## CaIn$_5$Zn (No. 123), zinc-site mercury (Hg$_{Zn}$), 1/4 substitution
HSE06 results
substitution energy E$_{sub}$: 0.1 eV

## Cu$_2$Ga$_2$MgSc (No. 164)
HISS+SOC results
DOS within ~0.2 eV of E$_F$: 0.319 states/eV per atom

## TaIr2Cu (I4/mmm), (100) surface, 4.0 Å film
HSE06 results
remark: doubtful: it includes the strain energy of another functional's geometry
surface energy per unit area: 2.9 J/m2

## AlCsH$_6$KLi (No. 216)
PBEsol results
m$_e$*: 0.46 m_e

## Ba$_3$Zn$_{11}$ (No. 71)
SG4 results
V/N: 21 A^3/atom

## O$_6$SrV$_2$(0 0 1) (No. 15), 5.6 Å thick film
r2SCAN results
surface energy per unit area: 0.4 J/m2

## Nb6CP2 (C2/m)
r2SCAN results
DOS within ~0.4 eV of E$_F$: 0.435 states/eV per atom

## ordered HfS$_{1.5}$Te$_{0.5}$, neutral tellurium on the sulfur site (Te$_{S}$) (site 3 of 3) in a sheet, 36-atom host supercell, chemical potentials taken from the elemental phases
r2SCAN results
energy of formation: 1.3 eV

## Sc2WBiO8 (Cmmm), (010) surface, 3.4 Å film
TASK results
remark: doubtful
work function Φ: 5.5 eV

## B2 IrAl (Pm-3m), Pb substituting for Ir, 1 in 16
SCAN results
remark: doubtful: it includes the strain energy of another functional's geometry
substitution energy E$_{sub}$: 6.9 eV

## InN$_6$Sc$_2$Y$_3$ (No. 164), neutral missing yttrium atom (v$_{Y}$) (site 1 of 2), 48-site supercell
LDA results
remark: doubtful: the moment doesn't fit the electron count, so bands are partly filled on this k-mesh
net magnetic moment of the simulation cell (spin only): 0.879 μB
max. atomic spin moment m$_s$: 0.114 μB

## BIr (No. 63), iridium-site cobalt (Co$_{Ir}$), 1/16 substitution
PBEsol results
substitution energy E$_{sub}$: 0.4 eV